First-principles data

atomic O on Si-terminated TaSi2(10-12) with 5.9 O per nm² preadsorbed (cell cross-section 1.53 nm^2) was studied in rev-vdW-DF2 (remark: the surface itself rearranges), where its shortest bond from adsorbate O to surface Si equals 1.65 Å.